Calculated properties

Al7InP8 (P-3m1) by r2SCAN+D3(BJ) -> reflectance at 589 nm 46.57 %, refractive index at 589 nm 5.039, extinction coefficient at 589 nm 1.120, refractive index at 193 nm 1.308, extinction coefficient at 193 nm 3.205